Crystal & Symmetry & System & Method & Hole conductivity effective mass (directional harmonic mean) [m0] \\
\hline
gallium aluminum nitride (Ga$_{2}$AlN$_{3}$) & No. 156 & sheared by +2.25% between the [1$\bar{1}$00] and [0001] axes & GLLB-SC & 0.542 \\
ordered ZrS$_{1.5}$Se$_{0.5}$ & No. 156 & - & rev-vdW-DF2 & 0.305 \\